Simulation summary

When Rb₃Ru₂O₈ (space group R3̄m) is calculated with HSE06, the calculated energy gap is 0.1 eV.